Computed values

## Hf₄NbN₄ (space group I4/m), under 5 GPa
PBEsol results
electronic DOS in a window of about ±0.2 eV centered on the Fermi energy: 0.316 states/eV per atom